Calculated properties

intermetallic Rh2Cu (P-3m1, No. 164)
functional: r2SCAN+D4
net spin moment: 0.0 μB per atom

ZrB12 (Fm-3m)
functional: r²SCAN
net spin moment: 0.0 μB per atom